1. 4H-SiC(0001), with one H on each top Si atom, etch step (*C)3Si• + C2F6(g) → (*C)3SiF + CF3(CF2)(g) (the dangling bond taking F from C2F6), 0.98 nm² cell: transition-state theory on RPBE//r²SCAN+rVV10 (remark: r2SCAN+rVV10 missed its lab check on barriers; on the hexagonally stacked one of this polytype's two terraces; semilocal DFT tends to lower or remove radicals' barriers) log10 of the rate of crossing the barrier in s⁻¹ (from the gas at 1 Torr, per free site, 25 °C) -15.2, log10 of the rate of crossing the barrier in s⁻¹ (from the gas at 1 Torr, per free site, 250 °C) -7.8, log10 of the rate of crossing the barrier in s⁻¹ (from the gas at 1 Torr, per free site, 600 °C) -3.6
2. β-Si3N4(0001) (NH2: 6.0 nm⁻², NH: 6.0 nm⁻²), etch step (*N)2Si(OH)2 + HF(g) → (*N)SiF(OH)2 + *NH (HF breaking the Si-N back bond; once the site has reacted with 1 H2O; the site also has a dative bond to *NH2), 1.50 nm² cell: transition-state theory on r²SCAN+rVV10 (remark: this method missed its lab check on barriers; a higher saddle may lie on the way; a lower path may exist; includes the relief of any strain from the step before) log10 of the rate of crossing the barrier in s⁻¹ (from the gas at 1 Torr, per free site, 250 °C) -0.8, log10 of the rate of crossing the barrier in s⁻¹ (from the gas at 1 Torr, per free site, 600 °C) 0.6, log10 of the rate constant of crossing the barrier in s⁻¹ (from the adsorbed state, 25 °C) -7.1, log10 of the rate constant of crossing the barrier in s⁻¹ (from the adsorbed state, 250 °C) 1.4, log10 of the rate constant of crossing the barrier in s⁻¹ (from the adsorbed state, 600 °C) 5.9
3. α-SiO2(10-10) quartz with 7.6 vicinal Si–OH per nm², reaction O-H* + WF6 → O-WF5* + HF (first ligand exchange), 1.31 nm² cell: transition-state theory on HSE06-D3(BJ)//r²SCAN+rVV10 (remark: r2SCAN+rVV10 missed its lab check on barriers) log10 of the rate of crossing the barrier in s⁻¹ (from the gas at 1 Torr, per free site, 100 °C) -3.1, log10 of the rate of crossing the barrier in s⁻¹ (from the gas at 1 Torr, per free site, 200 °C) -2.4, log10 of the rate of crossing the barrier in s⁻¹ (from the gas at 1 Torr, per free site, 300 °C) -1.9, log10 of the rate of crossing the barrier in s⁻¹ (from the gas at 1 Torr, per free site, 400 °C) -1.5, log10 of the rate constant of crossing the barrier in s⁻¹ (from the adsorbed state, 100 °C) 3.5, log10 of the rate constant of crossing the barrier in s⁻¹ (from the adsorbed state, 200 °C) 5.1
4. Ge(111), with one H on each top Ge atom, etch step (*Ge)SiH3 + H2O(g) → *GeH + SiH3(OH)(g) (H2O breaking the last Si-Ge back bond), 1.25 nm² cell: transition-state theory on rev-vdW-DF2//r²SCAN+rVV10 (remark: r2SCAN+rVV10 missed its lab check on barriers) log10 of the rate of crossing the barrier in s⁻¹ (from the gas at 1 Torr, per free site, 25 °C) -15.6, log10 of the rate of crossing the barrier in s⁻¹ (from the gas at 1 Torr, per free site, 250 °C) -8.4, log10 of the rate of crossing the barrier in s⁻¹ (from the gas at 1 Torr, per free site, 600 °C) -4.5